Computed values

Within LAK on r²SCAN geometries, an H atom (of a hydroxyl; nearest O at 0.968 and 2.16 Å; its O has Ga at 2.09 Å (which has 5 O), Ga at 2.10 Å (5 O), Zn at 2.15 Å (4 O)) at interstitial H (charge +1; as a hydroxyl; nearest metals Ga at 2.4 Å, Ga at 2.5 Å, Ga at 2.5 Å, Ga at 2.6 Å and Zn at 2.8 Å) in InGaZnO4 (amorphous, low density, 5.24 g/cm³) (remark: such values missed their lab check, which had only other elements; a learned potential made the glass) is found to have a ²H quadrupole coupling constant C_Q of 0.287 MHz and an asymmetry ηQ of the quadrupole coupling tensor of 0.08.